Computed values

1. Li4Mg2AuGa [R3m], (11-20) surface, 4.6 Å film: PBE mean nearest-neighbour distance 2.715 Å, slab thickness between the outermost nuclei 2.937 Å, shortest interatomic distance 2.592 Å
2. (010)-oriented In2GaAsP2 surface [Cc], t_film = 12.3 Å: HSEsol ionization potential 5.6 eV